| Compound | Symmetry | System | Functional | Remark | Result |
|---|---|---|---|---|---|
| AbBcBbA BcCaCcB to AbBcBbA CaAbAaC sliding transition of a parallel WGe₂N₄ bilayer | - | sites lettered from the bottom, anions in capitals | HSE06-D3(BJ) on r2SCAN+rVV10 geometries | not checked against measurements | change in electrostatic potential difference across the slab (vacuum above minus vacuum below) -242.2 mV; switchable out-of-plane polarization P_2D (half the absolute change in dipole per area) 1.072 pC/m |
| NiI₂_ads → NiI_ads + I_ads on aluminum-terminated NiAl(100) | - | - | optB88-vdW//rev-vdW-DF2 | this method puts whole depositions too far uphill | reaction energy for separately adsorbed reactants and products -0.17 eV |
| TaN | P6̄m2 | vacancy-mediated scandium diffusion, on Ta's site, paired with a vacancy of Ta | DFT-r2SCAN | this method missed its lab check | activation energy for diffusion with a frozen-in vacancy concentration 3.30 eV |
| InGaZnO4 | P2/m | N on O's site next to Sn on In's site, with its cations ordered, on the In site with 6 O neighbours at a mean 2.19 Å and the O site with 1 Ga + 3 In neighbours at a mean 2.15 Å, net spin 1 μB at charge +1 and 0 μB at charge 0 | DFT-HSE06 | the pair isn't bound at some charges; such values missed their lab check | relaxation energy in charge state +1, from the equilibrium geometry of charge state 0 0.94 eV; electron–phonon coupling strength (Huang–Rhys factor) in charge state +1, from the geometry of charge state 0 29; effective mode energy in charge state +1, one-dimensional +1/0 configuration coordinate 27 meV; relaxation energy in charge state 0, from the equilibrium geometry of charge state +1 1.10 eV; electron–phonon coupling strength (Huang–Rhys factor) in charge state 0, from the geometry of charge state +1 31; effective mode energy in charge state 0, one-dimensional +1/0 configuration coordinate 31 meV |
| gas-phase dissociation SbCl2(NHtBu) → SbCl2 + NHtBu | - | - | B2GP-PLYP-D3(BJ)//ωB97X-D3(BJ) | not checked against measurements | bond dissociation energy (BDE) at 0 K 2.74 eV |
| freestanding Hf₀.₅Zr₀.₅O₂ membrane with (011) faces and 8 cation layers, derived from the monoclinic P21/c polymorph | - | Hf and Zr in alternate planes, with 1 × (O replaced by 2 Cl) on each face per 38 Å² cell | r2SCAN+rVV10 | not checked against measurements | percent change in the distance between cation planes 1 and 2 with respect to the bulk (counting from the side with the higher vacuum level) -4.1 %; percent change in the distance between cation planes 2 and 3 with respect to the bulk (counting from the side with the higher vacuum level) 0.9 %; percent change in the distance between cation planes 3 and 4 with respect to the bulk (counting from the side with the higher vacuum level) -0.5 %; percent change in the distance between cation planes 4 and 5 with respect to the bulk (counting from the side with the higher vacuum level) 0.8 %; percent change in the distance between cation planes 5 and 6 with respect to the bulk (counting from the side with the higher vacuum level) -0.3 %; percent change in the distance between cation planes 6 and 7 with respect to the bulk (counting from the side with the higher vacuum level) 0.7 % |
| reaction Hf(N(CH3)2)2Cp(NH)* → Hf(N(CH3)2)Cp(NH)* + N(CH3)2* on Hf/N-terminated HfN(100) | - | - | harmonic transition-state theory on rev-vdW-DF2 | this method missed its lab check on barriers | lg(k_fwd/s⁻¹) at 200 °C 8.7; lg(k_fwd/s⁻¹) at 300 °C 9.5; lg(k_fwd/s⁻¹) at 400 °C 10.1; log10 kb (s⁻¹ per site, unit coverages) at 300 °C 4.6 |
| FE HfO₂(111) (Pca2_1) between (111)-oriented gold plates with no voltage across them | - | 6 cation planes thick, fcc Au strained to fit the film, abrupt single-domain model, polarization counted from cubic fluorite | PBEsol with a finer k-mesh on r2SCAN+rVV10 geometries | the same calculation in HSE06 missed its lab check; the electrode is strained by up to 7.7%; an electrode reconstructed | electron injection barrier at the electrode from which the polarization points away 2.32 eV; Φn (P pointing toward the interface) 1.80 eV; Schottky barrier for holes ΦBp (P away from the contact) 2.05 eV; φBp at the interface where P points from the film into the electrode 2.56 eV |
| diffusion of the Cu self-interstitial along the Σ5 (310)[001] symmetric tilt grain boundary in θ-CuAl2 | - | - | RPBE | not checked against measurements | migration barrier Em, [001] direction 1.00 eV; migration barrier Em, [13̄0] direction 1.51 eV; minimum migration barrier over directions, relative to the bulk value 0.40 eV; migration barrier in the easiest direction minus the bulk's, plus the segregation energy -0.52 eV |
| the aqueous cleavage of the Si-O bond of Si(OH)3-OH by water (helped by HF) | - | 3 further explicit waters, etchant at 1 mol/L, associative path | LC-ωPBE-D3(BJ)/SMD//B3LYP-D4 | this method missed its lab check | Gibbs free energy of activation ΔG‡ at 25 °C for the greatest climb from the reactants or any previously reached minimum 81.9 kJ/mol; log10 of the per-bond transition state theory rate in s⁻¹ at 25 °C in 1 M etchant -1.6 |
| monoclinic HfO₂ | P2₁/c | strontium–vacancy defect pair (Sr_Hf–V_O), charge -1, spin 1/2, on the O site with 3 Hf at a mean 2.08 Å, about C1 symmetry | r2SCAN on HSE06 geometries | - | total hafnium spin population 0.53 electrons; total oxygen spin population 0.31 electrons; total strontium spin population 0.16 electrons |
| HfO₂/SiO₂ on strained Si₀.₇₅Ge₀.₂₅(001) lattice-matched in plane to Si | - | added P atom (bonded to 1 Si at 2.33 Å and 2 Ge at 2.35 Å; 0.5 Å into the Si0.75Ge0.25 from the Si0.75Ge0.25/SiO2 interface at the channel's lower face) at a Si dangling bond (backed by two Ge and one Si) with P in place of the Si (charge 0; 0.5 Å into the Si0.75Ge0.25 from the Si0.75Ge0.25/SiO2 interface at the channel's lower face) in a stack | HSE06 ΔSCF | atoms' shifts narrowly missed their lab check; one small model of the interface; the alloy is an ordered stand-in | P 2p3/2 line position on the binding-energy scale (Si₀.₇₅Ge₀.₂₅ VBM at zero, calibrated to one measured line) 128.43 eV |
| product-side complex in the gas-phase protolytic ligand exchange Rh(CH₂CHCH₂)₃ + HBr → Rh(CH₂CHCH₂)₂Br + CH₃CHCH₂ | - | singlet | r2SCAN-D4//ωB97X-D3(BJ) | not checked against measurements | enthalpy at 298 K with respect to the infinitely separated reactants -120.1 kJ/mol |
| W | Pm3̄n | rhodium at a substitutional site (Rh_W), the lowest of the inequivalent sites | RPBE on r2SCAN geometries | not checked against measurements | dissolution energy of Rh, referenced to bulk Rh -0.07 eV |
| indium gallium oxide (amorphous, 1 In per 2 Ga) | - | O atom (bonded to 1 In and 2 Ga; 3.05 Å from the defect) at an O vacancy (charge 0; the missing O was bonded to 1 In and 2 Ga; nearest metals In at 1.6 Å, Ga at 1.7 Å, Ga at 2.4 Å, Ga at 3.2 Å and Ga at 3.7 Å) | DFT-r2SCAN | not checked against measurements; a learned potential made the glass; with the core hole its sign may differ | O 1s binding energy shift in the initial-state approximation, relative to the O mean in the pristine film 0.25 eV; initial-state O 1s core-level binding energy shift relative to the same atom in the defect-free structure 0.40 eV |
| amorphous sp²-bonded BN | - | reaction B-N + H2S → B-SH + H-N of one molecule with one B-N bond, at one 1.51 Å bond picked as typical, with the attacked B bonded to 3 N, and the leaving N to 3 B at angles of 102° and 125° to the bond | PBE0-D3(BJ) on r2SCAN+rVV10 geometries | the same calculation in r2SCAN+rVV10 missed its lab check on reaction energies; the glass is a bond-switching model; other bonds change too | net reaction energy E_rxn (reference: molecule in vacuum and empty glass matrix, negative values favorable) 0.77 eV |
| MgO(111) with a bridging OH density of 13.1 nm⁻² | - | gain peak (mostly the C-H stretch of CH3 bonded to N; the 3rd highest in wavenumber of 3 such) in the infrared difference spectrum (after less before, reacting groups only, field normal to the surface, 20 cm-1 line width) of the step O-H* + Hf(NMe2)4 → O-Hf(NMe2)3* + HNMe2, 0.9 nm² cell | r2SCAN+rVV10 | not checked against measurements; the product may have lower forms | IR intensity increase ΔI per cell, as one line of the same peak height 8.5 km/mol |
| cubic Y2O3 | Ia-3 | Zr on Y's site next to interstitial O, in its lowest form at each charge | DFT-HSE06 | not checked against measurements | lowest principal value of the defect elastic dipole, q = -1, Fermi energy at the valence-band maximum (expansion positive) -2.1 eV; middle of the three eigenvalues of the elastic dipole P, charge state q = -1, Fermi level pinned at the VBM, P > 0 for expansion 1.3 eV; most positive principal value of the elastic dipole tensor for charge state -1, Fermi level pinned at the VBM (positive for an expansive defect) 3.4 eV |
| intermediate 1 for Si-N cleavage of Si(OH)₃-NHSi(OH)₃ (Si3N4 cluster model) by H₃PO₄ in aqueous solution | - | 3 further explicit waters, etchant at 1 mol/L, associative path; at this point: adduct | ωB97M-V/SMD//B3LYP-D4 | - | Si(central)–N(leaving) Wiberg index 0.39; net atomic charge of the silicon centre from intrinsic atomic orbitals 1.87 e; leaving-nitrogen IAO charge -0.96 e |
| zinc-blende InP | F-43m | Si on In's site next to interstitial H, charge 0, C3v symmetry | PBEsol at r2SCAN's lattice | - | H-Si bond distance at the defect in the 64-site cell with one k-point 1.552 Å |
| α-cristobalite SiO₂(101) surface with 4.9 single silanol groups/nm² | - | reaction O-H* + SiH3(NsBu2) → O-SiH2(NsBu2)* + H2 (first ligand exchange; NsBu2 = di-sec-butylamido), 1.63 nm² cell | RPBE//r2SCAN+rVV10 | r2SCAN+rVV10 missed its lab check on barriers | activation energy Ea measured from the adsorbed state 1.58 eV; E(TS) − E(separated reactants) 1.84 eV; E(TS) − E(adsorbed products) 2.25 eV; overall barrier for reaction and desorption, taken as the largest uphill energy difference from any earlier to any later state 1.84 eV |
| elementary step MoO₂Cl₂* → MoO₂Cl* + Cl* on tetragonal MoSi₂(112) (Si termination) with N(CH₃)₂ pre-adsorbed at 4.0 per nm² | - | 1.24 nm² cell | harmonic transition-state theory on RPBE//rev-vdW-DF2 | the surface itself rearranges; it may split as it lands; the saddle has no imaginary mode on a rigid slab; may be too fast, as any rise to the separated fragments isn't counted | lg(k_fwd/s⁻¹) at 200 °C 10.7; lg(k_fwd/s⁻¹) at 300 °C 11.1; lg(k_fwd/s⁻¹) at 400 °C 11.3 |
| C-on-O substitutional defect near the amorphous HfO₂/amorphous InGaZnO₄ heterointerface | - | 3.1 Å into the amorphous InGaZnO4 from interface 1 | HISS | one site in one model; one charge is only metastable; the glass itself may hold the carrier; includes a wider rearrangement of the stack; an unsure charge correction; its depth differs with its charge; the same calculation in HSE06 missed its lab check | defect level (+6/+4) above EV of a-InGaZnO₄ 3.82 eV; defect level (+6/+2) above EV of a-InGaZnO₄ 3.66 eV |
| reaction of the HF₂⁻ anion with SiH₂(GeH₃)–GeH₃ (model compound for SiGe) that cleaves the Si–Ge linkage in water | - | 4 further explicit waters, etchant at 1 mol/L, associative path | PBE0-D3(BJ)/SMD//B3LYP-D4 | this method missed its lab check | Gibbs free energy of association of the separated reactants into the reactant complex at 25 °C 26.5 kJ/mol; Gibbs free energy of the first transition state (Si-F bond formation and 2 H transfers) relative to the separated reactants at 25 °C 65.9 kJ/mol; relative free energy ΔG of the adduct IM1 at 25 °C (separated reactants taken as zero) 50.0 kJ/mol; free energy of intermediate 2, with the bond cleaved and a new group on the centre, relative to the isolated reactants at 25 °C 80.7 kJ/mol; relative Gibbs energy of transition state 3 (Si-F formation and 2 H transfers, separated reactants = 0, 25 °C) 91.1 kJ/mol; relative Gibbs energy of IM3 at 25 °C (bond broken, new group bound to the center, separated reactants = 0) 74.7 kJ/mol |
| HfO₂ on SiO₂/Si(110) | - | Hf atom (bonded to 5 O at 1.87 to 2.10 Å; 3.6 Å from the defect's centre; 4.0 Å into the amorphous HfO2 from the SiO2/HfO2 interface nearest the channel's lower face) at interstitial H (charge +1; 2.4 Å into the amorphous HfO2 from the SiO2/HfO2 interface nearest the channel's lower face) in a stack | HSE06 ΔSCF | atoms' shifts narrowly missed their lab check; one small model of the interface; without the defect, a final state kept from drawing electrons into an empty level; a final state kept from drawing electrons into an empty level; the frozen core made Hf's shifts 21% too large in test molecules | Hf 4f BE shift vs. the same atom without the defect 0.08 eV |
| OsAl | Pm-3m | W migration by the vacancy mechanism, on Al's site, paired with a vacancy of Al | DFT-r2SCAN | not checked against measurements; in the lowest pair an atom of Os has filled the Al vacancy and left its own site empty | solute–vacancy binding energy (positive = attractive) -0.02 eV |
| AlN | P63mc | ordered alloy with C on 1 of 8 Al sites, wurtzite structure, neutral Al7CN8 cell of symmetry Cm | RPBE | - | mean lattice parameter ⟨a⟩ (host-cell basis) 3.147 Å; mean b lattice parameter, host cell 3.089 Å; c_avg (host-cell basis) 4.942 Å; average angle β of the host's unit cell 87.79 deg; mean cell angle γ of the host's cell 119.39 deg |
| beta-Si₃N₄ | - | hafnium–silicon defect pair (Hf_Si–Si_N), charge -2, spin 1/2, on the N site with 3 Si at a mean 1.74 Å, about C1 symmetry, nucleus: Si with 1 N at 2.21 Å and 2 Si at 2.39 to 2.46 Å, part of the defect and with the most spin | r2SCAN on HSE06 geometries | - | spin density integrated over the atom's Voronoi cell 0.304 electrons |
| 4H-SiC | P63mc | Be on Si's site, 4H polytype, charge 0, spin 1, on the hexagonal site of Si, about Cs symmetry, nucleus: C with 1 Be at 1.85 Å and 3 Si at 1.86 to 1.88 Å, 3.14 Å from the atom with the most spin | DFT-HSE06 | - | carbon-13 contact hyperfine coupling 17.1 MHz; ¹³C anisotropic hyperfine parameter b (A∥ = a + 2b) 9.39 MHz; spin density integrated over the atom's Voronoi cell 0.215 electrons; atomic s spin population ρs (PAW sphere) 0.009 electrons; PAW-sphere p spin population of the atom 0.126 electrons |
| short-circuited WN/wz-Al₀.₈₆Sc₀.₁₄N/WN heterostructure (N-terminated electrodes, all layers (0001)-oriented) | - | 8 cation planes thick, ordered alloy with zigzag chains of the rarer cation, NiAs-type WN strained to fit the film, abrupt single-domain model | r2SCAN+rVV10 | not checked against measurements | lower principal misfit strain in the electrode fitted to the film (+ tensile, − compressive) -1.3 %; max. principal electrode strain for lattice matching to the film (tensile > 0) -1.0 % |
| gaseous SF4Cl | - | name: chlorotetrafluorosulfur | binary-encounter-Bethe (BEB) theory on G0W0 levels//ωB97X-D3(BJ) | not checked against measurements | total electron-impact ionization cross section at 12 eV 0.0358 Å²; total electron-impact ionization cross section at 15 eV 0.549 Å²; total electron-impact ionization cross section at 20 eV 2.08 Å²; total electron-impact ionization cross section at 30 eV 5.31 Å²; total electron-impact ionization cross section at 50 eV 8.73 Å²; total electron-impact ionization cross section at 70 eV 10.0 Å² |
| reaction SiH4* + F* → SiH3* + HF* on Si-terminated IrSi(011) (axes b < a < c) precovered with 5.1 F per nm² | - | 1.57 nm² cell | harmonic transition-state theory on optB88-vdW//rev-vdW-DF2 | the same calculation in rev-vdW-DF2 missed its lab check on clean surfaces' barriers; the barrier may be too high, as the path starts above the reactants' lowest state; DFT didn't follow the whole path | log10 kb (s⁻¹ per site, unit coverages) at 300 °C -5.6 |